[rigid-ion Morse (force field)] normal spinel MgAl₂O₄, (111) plane strained biaxially by -0.8%: E_strain = 1.561 meV per atom, average in-plane stress (tensile positive) = -3.371 GPa
[PET-OMat-S (machine-learned potential)] TaVIr2O8 in Immm, -0.5% biaxial strain in the (001) plane: E_strain = 1.019 meV per atom, average in-plane stress (tensile positive) = -2.906 GPa
[DFT (PBEsol)] Rb₂TlInO₄ in P2/m, #10, (010) plane strained biaxially by +2%: E_strain = 5.806 meV per atom, average in-plane stress (tensile positive) = 2.840 GPa
[PET-MAD-S 1.6+D3(BJ) (machine-learned potential)] TlGaSSe in P6₃mc, #186, (0001) plane strained biaxially by +1.2%: E_strain = 1.995 meV per atom, average in-plane stress (tensile positive) = 0.997 GPa